Calculated properties

Task: estimate the transition-state theory on rev-vdW-DF2//r2SCAN+rVV10 result for bis(acetylacetonato)dicarbonylruthenium adsorbed on a full inhibitor layer of acetic acid (bound by AcOH + OH* → C2H3O2* + H2O; 3.4 per nm²), less one molecule per cell, on a-SiO$_2$ slab with 4.1 surface OH per nm² (surface cell area 1.45 nm², p = 10 Pa) (remark: not checked against measurements; one patch of a glass that a learned potential made; the slab has a lower form; with estimated vibrations).
Answer: base-10 logarithm of the equilibrium fractional coverage of the intact adsorbate at 250 °C, without reactions -7.0